- reaction Nb(CH3)3Cl2(g) + 7 SiH4(g) → NbSi2(s) + 3 SiH3CH3(g) + 2 SiH3Cl(g) + 13/2 H2(g): ωB97M(2) with measured sublimation enthalpies and rev-vdW-DF2's formation energy of the solid (remark: the same calculation in ωB97M-V missed its lab check) reaction enthalpy at 298 K -4.69 eV
- CHOH* → CH* + OH* on Co/Si-terminated CoSi2(110): r²SCAN+rVV10//rev-vdW-DF2 (remark: the same calculation in rev-vdW-DF2 missed its lab check) activation barrier from the adsorbed reactant 0.60 eV
- a-InGaZnO (In:Ga:Zn = 1:2:1), In atom (with a share of the trapped electrons; neighbours O at 2.07, 2.15 and 2.27 Å; nearest metal Ga at 2.70 Å; 2.58 Å from the defect) at interstitial H (charge -1; as a hydroxyl; nearest metals In at 2.6 Å, Ga at 2.6 Å, In at 2.6 Å, Ga at 2.9 Å and Ga at 3.3 Å): LAK on r²SCAN geometries (remark: such values missed their lab check, which had only other elements; a learned potential made the glass; metals trap two of the electrons, and in HSE06 such forms are almost never as stable as charge +1; includes a lasting rearrangement of the glass) quadrupole coupling C_Q of ¹¹⁵In -460 MHz, field-gradient asymmetry η 0.47
- Ge4Se3S (space group P-1), interstitial B, an ordered alloy: r²SCAN+rVV10 (remark: the spin is unsure; a lower state may be missing) unpaired electrons (charge +3) 0.0, unpaired electrons (charge +1) 0.0, unpaired electrons (charge -1) 0.0, unpaired electrons (charge -2) 1, unpaired electrons (charge -3) 0.0, local moment on the B atom (charge -2, in its PAW sphere) 0.09 μB
- a-InGaZnO4 (low density, 5.53 g/cc), O atom (bonded to 3 In and 1 Zn; 3.64 Å from the defect) at an O vacancy (charge 0; the missing O was bonded to 3 In and 1 Zn; nearest metals In at 1.7 Å, Zn at 2.0 Å, In at 2.5 Å, In at 2.9 Å and In at 2.9 Å): r2SCAN (remark: not checked against measurements; a learned potential made the glass; with the core hole its sign may differ) initial-state O 1s binding-energy shift (relative to its element's mean in the defect-free film) 0.10 eV, initial-state O 1s binding-energy shift (relative to the same atom without the defect) -0.15 eV
- acid ionization of [Ru(NH3)5(H2O)]³⁺ in water to H⁺ and the conjugate base [Ru(NH3)5(OH)]²⁺: r²SCAN-D4/SMD//B3LYP-D4 with no outer waters and a literature proton hydration energy (remark: the same calculation in ωB97M-V/SMD missed its lab check; the method's mean absolute error on like measurements is 4.0 log units) pKa at 25 °C -1.3
- the gas-phase dissociation PtS → Pt + S: B2GP-PLYP-D3(BJ)//ωB97X-D3(BJ) (remark: not checked against measurements; includes a large, rough spin-orbit shift; a ground state's spin is unsure) bond dissociation energy at 0 K 4.12 eV
- Si3N4(0001) (β phase, OH: 6.0 nm⁻², NH: 6.0 nm⁻²), surface N atom (bonded to 2 Si, and to F of the adsorbate; accepting an H bond from O; 1.4 Å below the adsorbate-free surface's top heavy atom) beside reacted F2 (split into HF (with H from the slab, with no bond to the surface) and F (on N)), θ = 0.67 nm⁻²: r²SCAN ΔSCF on r²SCAN+rVV10 geometries (remark: its lab check passed, but had no case like this; the surface is metastable, as it has a lower form; other products may be lower; less sure, as electrons probably drifted into a level that the hole pulls down) core-level N 1s binding energy (from the vacuum level of the adsorbate-free surface, calibrated to one measured line) 405.28 eV, core-level N 1s binding-energy shift (relative to the substrate's own line) 2.45 eV, final-state (screening) part of the N 1s shift (relative to the substrate's own line) 0.30 eV
- tetragonal MoSi2(110) surface (Mo/Si-terminated) containing one As-on-Mo point defect 2.3 Å deep, off-site relaxation of As: r²SCAN+rVV10 on rescaled rev-vdW-DF2 geometries (remark: the same calculation in rev-vdW-DF2 missed its lab check on pure metals; metastable, as a structure with a displaced host atom lies lower) substitution energy (As taken from gaseous AsH3 minus 3/2 H2, Mo returned to solid Mo) 4.00 eV, segregation energy (from the like site 4.6 Å deep, negative if this site is favored) -1.08 eV
- a-InGaZnO (In:Ga:Zn = 2:2:1), O atom (bonded to 2 Ga and 1 Zn; 3.33 Å from the defect) at interstitial H (charge +1; as a hydroxyl; nearest metals Ga at 2.3 Å, Zn at 2.5 Å, Zn at 2.9 Å, In at 3.0 Å and In at 3.1 Å): LAK on r²SCAN geometries (remark: such values missed their lab check; a learned potential made the glass) quadrupole coupling C_Q of ¹⁷O 5.21 MHz
- the aqueous reaction H2O + H4O7Si4 (SMILES O[Si]12O[SiH]3O[SiH](O[SiH](O3)O1)O2) → H6O8Si4 (SMILES O[SiH]1O[SiH]2O[SiH](O1)O[Si](O)(O)O2), undissociated molecules at 1 mol/L in pure water, no explicit solvent: r²SCAN-D4/SMD//B3LYP-D4 (remark: checked against only a few measurements) Gibbs energy of reaction at 25 °C -52.0 kJ/mol
- am-In2O3, In atom (bonded to 5 O; 3.96 Å from the defect) (the lower in coupling of 2 such) at an O vacancy (charge 0; the missing O was bonded to 3 In; nearest metals In at 1.9 Å, In at 2.4 Å, In at 3.1 Å, In at 3.7 Å and In at 3.8 Å): r2SCAN (remark: such values missed their lab check, which had only other elements; a learned potential made the glass; the structure isn't a minimum in HSE06; it may ionize in a larger cell; includes a lasting rearrangement of the glass) quadrupole coupling C_Q of ¹¹⁵In 144 MHz, field-gradient asymmetry η 0.85
- wurtzite GaN alloyed with Ca and Hf at 8.33% and 8.33% of the cation sites, respectively, single-domain (0001) epitaxial film, 0% biaxial strain, alloy modeled by one Ga40Ca4Hf4N48 SQS: r²SCAN+rVV10 (remark: this method missed its lab check) piezoelectric constant d33,f of a clamped film (along its normal) 3.76 pm/V
- O-containing symmetric tilt CSL boundary Σ13 (431)[-111] in fcc-Cu, substitutional at Cu site, 3.07 solute atoms/nm²: r²SCAN + Landauer transport (remark: this method missed its lab check on pure metals' clean boundaries; may not be converged) specific resistance added to the clean boundary's 0.477 fΩ m², specific resistance 0.618 fΩ m², mean electron reflection probability 41.7 %, Landauer conductance per area 0.6740 ×10¹⁵ S/m²
- free-standing rutile (P42/mnm) SnO2(101) slab with 6 cation layers, under +2% biaxial strain, clean surfaces: one-shot HSE06 on r²SCAN+rVV10 orbitals and geometries (remark: not checked against measurements; a one-shot gap may be too wide; the k-mesh can miss a band edge) electron affinity (from the bulk band edge, mean of both faces) 5.90 eV
- V_Si near the SiO2/Si(001) interface, model 3, 3.4 Å from interface 1 on the Si side: TASK (remark: one site in one model; shallow levels aren't counted; a nearby site is lower; a lower state of another sort isn't counted; includes a wider rearrangement of the stack) stable charge with the Fermi level at the VBM of Si 0.00 e, stable charge with the Fermi level at the CBM of Si -1 e
- VBr2 (vanadium(II) bromide) (space group C2/m): optB88-vdW//rev-vdW-DF2 (remark: not checked against measurements; open d shells are described poorly without a U) formation energy (from solid V and Br₂ gas) -1.2 eV per atom
- gas-phase reaction TeF2 → TeF + F: r²SCAN-D4//PBE0-D3(BJ) (remark: spin-orbit coupling is treated only roughly) bond dissociation enthalpy at 298 K 359.5 kJ/mol
- rock salt AlN with Zn on 33.3% of the cation sites and V on 16.7% of the cation sites, stress-free, one quasi-random Al24Zn16V8N48 cell: r²SCAN+rVV10 volume per cation site 17.98 Å³
- SrTiO3 in non-crystalline form, reaction Ti-O + H2O → Ti-OH + H-O of one molecule with one Ti-O bond, at one 1.76 Å bond picked for a low transition state, with the attacked Ti bonded to 5 O, and the leaving O to 1 Ti and 2 Sr at angles of 96° and 141° to the bond, in the product: r²SCAN+rVV10 (remark: a learned potential made the glass; other bonds change too; the attacked bond doesn't fully break) distance from the attacked Ti to the leaving O 2.09 Å, distance from the attacked Ti to the molecule's O 2.11 Å, distance from the molecule's O to the transferred H 2.53 Å, distance from the leaving O to the transferred H 0.98 Å
- (2×2)-O_fcc/Ir(111) at θ_O = 0.25, surface Ir atom (bonded to 9 Ir, and to N of the adsorbate; 1.0 Å below the adsorbate-free surface's top heavy atom; one of 2 alike) beside intact adsorbed Ti(NMe2)4, θ = 0.98 nm⁻²: RPBE ΔSCF on r²SCAN+rVV10 geometries (remark: its lab check passed, but had no case like this; partly dissociated, with a bond stretched by over 18%) core-level Ir 4f7/2 binding energy (from the Fermi level, calibrated to one measured line) 60.46 eV, core-level Ir 4f7/2 binding-energy shift (relative to the substrate's own line) -0.35 eV
- clean (110) facet of W, reaction HfCl4 → HfCl3* + Cl* at a full inhibitor layer of methanethiol (bound by MeSH → CH3S* + ½ H2; 8.1 per nm²), A = 1.48 nm², P = 10 Pa: transition-state theory on r²SCAN+rVV10 (remark: not checked against measurements; other bonds change too; the inhibitors move aside, over an unknown barrier; with estimated vibrations) log10 of the forward rate per site in s⁻¹, ignoring the reverse reaction (250 °C) 4.1
- rhombohedrally stacked 3L-InSe in the AbbA BccB CaaC configuration, anions in capital letters, lowest plane first, gate-doped equally from both sides, carrier distribution at 300 K, atoms not allowed to move: r²SCAN+rVV10 (remark: not checked against measurements) share of the carriers on layer 1 from the bottom with 1×10¹³ electrons per cm² 0.30, share of the carriers on layer 2 from the bottom with 1×10¹³ electrons per cm² 0.38, share of the carriers on layer 3 from the bottom with 1×10¹³ electrons per cm² 0.32, share of the carriers on layer 1 from the bottom with 3×10¹³ electrons per cm² 0.32, share of the carriers on layer 2 from the bottom with 3×10¹³ electrons per cm² 0.34, share of the carriers on layer 3 from the bottom with 3×10¹³ electrons per cm² 0.34
- amorphous WO3 with 4.1 OH per nm² (a model of tungsten's native oxide), bis(tert-butylimido)bis(dimethylamido)molybdenum adsorbed, 1.46 nm² cell: transition-state theory on rev-vdW-DF2//r²SCAN+rVV10 (remark: not checked against measurements; one patch of a glass that a learned potential made) Arrhenius activation energy of molecular desorption (250 °C) 1.04 eV, log10 of the rate constant of molecular desorption in s⁻¹ (150 °C) 9.4, log10 of the rate constant of molecular desorption in s⁻¹ (250 °C) 11.8